{"formula": "Cs2CdI4", "sg": "Fd-3m", "xc": "r²SCAN+rVV10", "E_f [eV per atom]": -1.25}
{"formula": "K2MgSn", "sg": "P63/mmc, no. 194", "xc": "HSE06", "calculated bandgap energy [eV]": 0.20}
{"formula": "orpiment (As2S3)", "xc": "r²SCAN+D4", "magnetic moment per atom [μ_B/atom]": 0.00}
{"formula": "AlC3V4 MAX phase", "xc": "r2SCAN", "D_calc [g/cm³]": 5.33, "E_hull (compound itself excluded from the hull) [meV per atom]": 13, "E_coh [eV per atom]": 6.25, "Fermi-level density of states [per eV per atom]": 0.39, "measured": "density 5.16 g/cm³ (theoretical density from lattice parameters)"}